DFT results

orthorhombic Li₁₂As₂BiP (#44)
functional: r2SCAN
electron band mass: 0.29 mₑ

rhombohedral K₃Ag₃SbAs (#160), external pressure of 1.5 GPa
functional: r2SCAN
mean atomic volume: 28 Å^3/atom

monoclinic FeIr₂ (#12), ++− spin pattern
functional: TM
net spin moment: 0.3 μB/atom

tetragonal Nb₈Re (#139)
functional: HSE12s
near-Fermi-level density of states (DOS, window half-width ≈ 0.2 eV): 0.974 states/eV per atom